DFT results

| Compound | Space group | Case | Functional | Result |
|---|---|---|---|---|
| Hf₃Sr₂BaO₉ | P4/mmm | constrained to the BaSr₂Ru₃O₉ lattice | DFT (PBEsol) | mean distance to the nearest neighbour 2.123 Å; mean distance from the Hf site to its 6 nearest neighbours 1.969 Å |
| HgTe | F-43m | on the lattice of CdTe | DFT (r2SCAN) | mean distance to the nearest neighbour 2.840 Å; mean distance from the Hg site to its 4 nearest neighbours 2.840 Å |